| Formula | Space group | System | Method | Average volume per atom [Å³ per atom] |
|---|---|---|---|---|
| WRuIr2 | Pmm2, orthorhombic | - | CHGNet 0.3.0 (machine-learned potential) | 14.7 |
| Nb4C2PS | P-6m2, hexagonal | +1.2% biaxial strain parallel to (0001) | DFT (PBE) | 13.9 |
| LiLaMo2O8 | I-4, tetragonal | at 8 gigapascals | MACE-MPA-0 (machine-learned potential) | 12.7 |
| ordered Sn0.2Si0.8 | R3m, rhombohedral | - | GFN1-xTB (tight binding) | 23.7 |
| Pt4Pd | C2/m, monoclinic | +1% biaxial strain parallel to (001) | MACE-MPA-0 (machine-learned potential) | 15.7 |
| TaW2 | Fmmm | +1.5% uniaxial strain along [010] | EAM (force field) | 16.5 |
| WTeO6 | P4mm, tetragonal | - | DFT (PBEsol) | 13.7 |
| InB3Sb4 | R3m, rhombohedral | - | DFT (LDA) | 20.8 |